[fully quasi-harmonic phonons in HSE06 (with r2SCAN's k-mesh correction)] chalcopyrite magnesium germanium arsenide: α_V/3 (300 K, full QHA, HSE06) = 5.2 ppm/K
[DFT-r2SCAN] Sc3Ga2Ge3 in I4cm, (310) surface (remark: on (310), nearest to Ge and Sc): dissociative chemisorption energy of CH4 with fragments on neighbouring sites at the r²SCAN level = 0.72 eV
[r2SCAN, against HSE06's band edges] rhombohedral BiO3Y in R3c, rhombohedral, interstitial S atom: donor depth below E_c = 2.41 eV, acceptor energy level E_A measured from the top of the valence band = 2.31 eV, deepest defect energy level (above the VBM or below the CBM, whichever is closer) = 2.00 eV
[DFT-PBEsol] orthorhombic Ba2Ge3Pd in Fmmm, orthorhombic: bulk modulus = 55 GPa
[DFT-r2SCAN] 1T-titanium ditelluride in P-3m1, trigonal: elastic shear modulus = 15 GPa, E-modulus = 36 GPa
[r2SCAN+rVV10] tetragonal AgTe2Tl in P4/nmm, tetragonal, (201) slab: surface energy per unit area = 0.44 J m-2
[DFT-r2SCAN] hexagonal InSe2TlY4 in P-6m2, hexagonal: net spin moment = 0.00 μ_B/atom
[DFT-r2SCAN] hexagonal SSb3Zr5 in P6_3/mcm, hexagonal, (10-11) slab: vacuum work function = 3.74 eV
[DFT-r2SCAN] ScRuAl in I4mm: net spin moment = 0.00 μ_B/atom
[r2SCAN, harmonic] Cd2TeO5 in C2/c: lowest optical phonon frequency ω_opt(Γ) in r2SCAN (< 0 if imaginary) = 43 cm⁻¹, r2SCAN frequency of the highest-lying Γ phonon before the LO-TO correction = 771 cm⁻¹, softest cell-doubling zone-boundary phonon in r2SCAN (imaginary frequencies given as negative) = -20 cm⁻¹, largest-magnitude imaginary frequency in the r2SCAN phonon spectrum (shown as negative, 0 if none) = -20 cm⁻¹, highest r2SCAN phonon frequency = 773 cm⁻¹
[DFT-r2SCAN] cubic Bi6O19Sr4 in I23, cubic, neutral vacant Bi site, Bi-rich growth conditions: defect formation energy = 7.43 eV
[r2SCANh] rhombohedral ScSe2Y in R3m, rhombohedral: crystal density = 5.46 g/cc, formation energy with respect to competing phases = 1 meV atom⁻¹
[derived from HSE06, and from the study of self-trapping (r2SCAN, with the carrier's self-interaction removed), with any spin-orbit correction] cubic magnesium orthogermanate in Fd-3m, cubic: calculated E_g (incl. any SOC shift) − STH level depth = 3.34 eV
[DFT-r2SCAN] hexagonal BPt2Y in P6_222, hexagonal: elastic shear modulus = 55 GPa, E-modulus = 149 GPa
[the study of doping limits (r2SCAN+rVV10, against HSE06's band edges)] monoclinic InSb3Se6 in P2_1/m, monoclinic: n-type doping limit below the CBM = 0.24 eV, E_pin(p-type) − E_VBM = -0.55 eV, larger of the n-type and p-type doping limits = 0.24 eV
[the study of a defect (r2SCAN+rVV10, against HSE06's band edges)] chalcopyrite copper gallium telluride, Sb incorporated on the Te sublattice: energy of formation of the defect with the Fermi energy at the gap centre, in the growth limit that favours it = 0.28 eV
[DFT (LDA)] tetragonal Ga2Ti in I4_1/amd, tetragonal: elastic shear modulus = 81 GPa, E-modulus = 201 GPa
[DFT-HSE06] monoclinic AlKO8Ti3 in Cm, monoclinic: calculated VBM–CBM gap = 4.27 eV
[r2SCAN+rVV10] tetragonal Ca2Cu2Mg in P4/mbm, tetragonal: crystal density = 3.37 g/cc, formation energy with respect to competing phases = 33 meV atom⁻¹, atomization energy per atom = 2.97 eV/atom, DOS at the Fermi level = 0.53 per eV per atom
[DFT-r2SCAN] tetragonal AuMoTi2 in P4/mmm, tetragonal: enthalpy of formation = -0.37 eV/atom
[DFT-r2SCAN] triclinic Ca12MnO32V7 in P1, triclinic: elastic shear modulus = 40 GPa, E-modulus = 106 GPa
[r2SCAN+rVV10] hexagonal Al5Mg in P6/mmm, hexagonal: crystal density = 2.39 g/cc, formation energy with respect to competing phases = 141 meV atom⁻¹, atomization energy per atom = 3.29 eV/atom, DOS at the Fermi level = 0.40 per eV per atom
[DFT-HSE06] NaBaYSe3 in Cmcm: calculated VBM–CBM gap = 2.37 eV
[DFT-r2SCAN] triclinic CuLa5Ni4O20Sr5 in P1, triclinic: elastic shear modulus = 80 GPa, E-modulus = 204 GPa
[DFT-r2SCAN] tetragonal LaTe4Tl in P4/nbm, tetragonal: bulk modulus = 30 GPa
[derived from a search for surface states (r2SCAN)] tetragonal AsFSrZn in P4/nmm, tetragonal: surface band gap as a percentage of the bulk gap at the semi-local level = 82 %
[DFT-r2SCAN] NiAs-type nickel(II) telluride in P6_3/mmc, hexagonal: enthalpy of formation = -0.15 eV/atom; vs experiment: formation enthalpy = -8.52 kcal/mol (NiAs type, 298 K)
[r2SCAN+rVV10] monoclinic Ca2CdO6Te in P2_1/c, monoclinic: net spin moment = 0.00 μ_B/atom
[r2SCAN+rVV10] monoclinic GePdTe4 in P2/m, monoclinic, (111) slab: surface energy per unit area = 0.45 J m-2
[G0W0 with spin-orbit coupling] tetragonal CdTe5Zn4 in I-4, tetragonal: calculated VBM–CBM gap = 2.09 eV
[r2SCAN+rVV10] hexagonal AlInO3 in P6_3/mmc, hexagonal, (21-30) slab: surface energy per unit area = 1.65 J m-2
[DFT-HSE06] InAlTe2 in I4/mcm: calculated E_g^dir = 0.38 eV, calculated E_g (with SOC) = 0.27 eV